DFT results

## (101) surface of α-cristobalite SiO₂ with a single-silanol density of 4.9 nm⁻², C atom (in a molecule with no bond to the surface; bonded to 3 H and C; one of 6 alike) of intact adsorbed SiH2(NHtBu)2, coverage 0.61 × 10¹⁴ cm⁻²
r2SCAN ΔSCF on r2SCAN+rVV10 geometries results
remark: its lab check passed, but had no case like this
C 1s XPS peak position on a binding-energy scale zeroed at the adsorbate-free surface's vacuum level and calibrated with one measured line: 290.40 eV

## non-crystalline InGaZnO₄ formed by cooling at 270 kelvin per picosecond, O atom (bonded to 2 Ga and 1 Zn; to 2 Ga and 2 Zn without the defect; 3.55 Å from the defect) at an O vacancy (charge 0; the missing O was bonded to 1 In, 1 Ga and 1 Zn; nearest metals Zn at 1.3 Å, Ga at 2.0 Å, In at 2.4 Å, Ga at 3.2 Å and Ga at 3.5 Å)
LAK on r2SCAN geometries results
remark: such values missed their lab check; a learned potential made the glass; the sign means little, as η is near 1
¹⁷O C_Q: -3.08 MHz